Calculated properties

Q: What does DFT-r2SCAN give for Ni₂RaZn (Pmma, #51)?
A: The mean atomic volume is 22 Å³ per atom.

Task: estimate the DFT-r2SCAN result for HfRh₆Y₅ (Immm, #71).
Answer: mean atomic volume 19 Å³ per atom